Computed values

An O atom (bonded to 1 In, 1 Ga and 1 Zn; 2.97 Å from the defect) at an O vacancy (charge 0; the missing O was bonded to 1 In, 1 Ga and 2 Zn; nearest metals Ga at 1.7 Å, Zn at 1.8 Å, Zn at 2.3 Å, In at 2.4 Å and Zn at 3.2 Å) in amorphous InGaZnO4 (a-InGaZnO4) was studied in LAK on r2SCAN geometries (remark: such values missed their lab check; a learned potential made the glass), where its nuclear quadrupole coupling constant C_Q of ¹⁷O equals 4.86 MHz.